With r²SCAN, we obtain for KScCr2O8 (C2/m) a theoretical density of 2.71 g/cm3, an energy above the lowest-energy combination of other phases of -66 meV atom⁻¹ and a cohesive energy per atom of 5.25 eV/atom.